compound; space group; case; theory; cell volume per atom [A^3/atom]
tetragonal GaIn3Sc4Sr4; No. 107; uniaxial [110] strain of +2%; PBEsol; 30.6